First-principles data

crystal, space group, system, functional, result
In2ZrF6, "P-3m1, no. 164", "thallium incorporated on the indium sublattice, 16.7% Tl doping", r2SCAN+rVV10, unit cell dimension a 6.086 Å; length of lattice vector c 4.829 Å; average nearest-neighbor distance at the 3-coordinate dopant site 2.791 Å; volume change per atom -1.805 %
Ti4Pd4Au3, I4/mmm, "(001) surface, 15.7 Å film", PBEsol, density of states N(E) averaged over approximately E_F ± 0.2 eV 1.010 states/eV per atom